Within HSE06 on r2SCAN geometries, an O atom (bonded to 3 In and 1 Zn at 2.10 to 2.19 Å) in low-density amorphous InGaZnO4 (5.24 g/cm³) (sample 2, generated by quenching, no defect introduced) (remark: such values missed their lab check; a learned potential made the glass) is found to have a NQCC C_Q for ¹⁷O of 2.39 MHz.
Within rev-vdW-DF2, the band of the symmetric Si-Cl stretch of Cl bonded to Si (mixed with the Si-Si stretch of SiH bonded to two Cl and Si; one mode per cell) at the reacting site after the step SiH2Cl2(g) → SiHCl2* + H* (at two neighbouring top atoms (bare Si and bare Si)) on otherwise hydrogen-terminated Si(111) surface (1.2 nm² per periodic cell) (remark: the product may have lower forms) is found to have a mean bond length ⟨r⟩ of the stretching bonds of 2.072 Å.